Computed values

DFT-PBEsol gives MgZn2S3 in R3m, no. 160 an enthalpy of formation of -1.01 eV atom⁻¹.
PET-OMat-S (machine-learned potential) predicts that FeAsTe in P21/c, no. 14 (-3% uniaxial strain along [010], other dimensions held) has a lowest q = 0 optical phonon frequency ν_opt (minus sign if imaginary) of 100.2 cm^-1.
DFT-PBEsol gives Bi2ScAlO6 in R3, no. 146 an enthalpy of formation of -2.29 eV atom⁻¹.
BLYP predicts that CuAl3 in C2/m, no. 12 has a volume per atom of 16.0 Å³/atom.
DFT-PBEsol predicts that MnNiGa in P63/mmc, no. 194 has an enthalpy of formation of -0.25 eV atom⁻¹.
PBEsol+D3 gives bismuth oxytelluride (Bi2O2Te) in I4/mmm, no. 139 (-0.8% biaxial strain in the (110) plane) a D(E) averaged from about 0.2 eV below to about 0.2 eV above EF of 0.063 states/eV per atom.
LAK gives SnGeHfO6 in P312, no. 149 a theoretical bandgap energy of 2.58 eV.
DFT-r2SCAN gives Cu2ZnSiS4 in Pc (-1.2% biaxial strain in the (100) plane) a lowest q = 0 optical phonon frequency ν_opt (minus sign if imaginary) of 69.11 cm^-1, an average electronic part of the relative permittivity of 6.764 and a zero-frequency electronic refractive index (directional average) of 2.601.
DFT-r2SCAN predicts that K2FeGeTe4 in I-42m, no. 121 (+1% uniaxial strain along [001], other dimensions held) (remark: without LO-TO splitting) has an ω_max(Γ) of 255 cm^-1.
PET-MAD-S 1.6 (machine-learned potential) predicts that Al5P3BiSb in R3m, no. 160 (remark: without LO-TO splitting) has an ω_max(Γ) of 449 cm^-1.
DFT-PBEsol gives TiIr2Cu in I4/mmm, no. 139 a direction-averaged resistivity scaling figure of merit (ρ0λ) of 7.807 10⁻¹⁶ Ω m², an in-plane ρ0 × λ (⊥ c) of 7.770 10⁻¹⁶ Ω m², a ρλ figure of merit for c-axis transport of 7.881 10⁻¹⁶ Ω m², a Poisson's ratio from the Hill-averaged bulk and shear moduli of 0.323, a longitudinal sound velocity vl (polycrystalline) of 5.143 km s⁻¹ and a transverse acoustic velocity vT in polycrystalline form of 2.629 km s⁻¹.
DFT-r2SCAN predicts that Ni6InSn5 in R32, no. 155 has a volume per atom of 17.0 Å³/atom.
SG4 gives Zr3Sc3Ru2Pt4 in I4/mmm, no. 139 a volume per atom of 17.3 Å³/atom.
r2SCAN+D3(BJ) gives TaSnS3Te in P3m1, no. 156 a volumetric mass density of 6.401 g/cc, an average nearest-neighbor distance ⟨dNN⟩ of 2.629 Å, a cell parameter a of 3.423 Å, a lattice parameter c of 13.38 Å and an average nearest-neighbor distance at the 6-coordinate Sn site of 2.889 Å.
DFT-r2SCAN predicts that ordered In0.5Al0.5N in Pmm2, no. 25 (remark: without LO-TO splitting) has an ω_max(Γ) of 758 cm^-1.
DFT-PBEsol predicts that WIn2AsO8 in Cmmm, no. 65 (on the lattice of WIn2SbO8) (remark: without LO-TO splitting) has an ω_max(Γ) of 771 cm^-1.
DFT-r2SCAN gives SrZn2F6 in C2/m, no. 12 (+1.2% biaxial strain in the (001) plane) a volume per atom of 14.8 Å³/atom.
r2SCAN+SOC gives LaSc2In3Te6 in Cm, no. 8 (remark: doubtful: the gap is so narrow that the bands may be crossed or inverted) a theoretical bandgap energy of 0.05 eV.
DFT-r2SCAN gives ordered CaSe0.8Te0.2 in I4/m, no. 87 a cell parameter a of 9.525 Å, a lattice parameter c of 6.043 Å, a volumetric mass density of 3.901 g/cc, an average nearest-neighbor distance ⟨dNN⟩ of 2.943 Å, a min. Te–1NN distance of 3.022 Å and a longest Te bond length in the first coordination shell of 3.120 Å.
DFT-HSE06 gives Sn3NiN in Cmcm, no. 63 a D(E) averaged from about 0.2 eV below to about 0.2 eV above EF of 0.291 states/eV per atom.
Hartree-Fock predicts that ordered InSi0.25Ge0.75P in Cm, no. 8 has a volume per atom of 25.5 Å³/atom.
WC predicts that MgTaN2 in R-3m has a D(E) averaged from about 0.4 eV below to about 0.4 eV above EF of 0.277 states/eV per atom.
DFT-r2SCAN gives PtCd2 in Cmcm, no. 63 (on the lattice of PtAg2) a D(E) averaged from about 0.2 eV below to about 0.2 eV above EF of 0.294 states/eV per atom, a Drude ħω_p (rms average over x, y and z) of 7.477 eV and a direction-averaged resistivity scaling figure of merit (ρ0λ) of 9.934 10⁻¹⁶ Ω m².
DFT-PBEsol gives Sr2MnSnO6 in I4/m, no. 87 (+2.4% biaxial strain in the (001) plane, other dimensions held) a lowest q = 0 optical phonon frequency ν_opt (minus sign if imaginary) of -77.22 cm^-1.